We ran G0W0@r2SCAN on Br2 Mg2 Na1 P1 in P3̄m1 (gap: G0W0, wavelength: 589, thickness: 500) and found that its calculated E_g (G0W0, target gap for shifting the spectrum) is 4.04 eV.

We ran PBE on K1 Ni2 S3 in R3̄m and found that its atomic volume is 21.0 Å3/atom.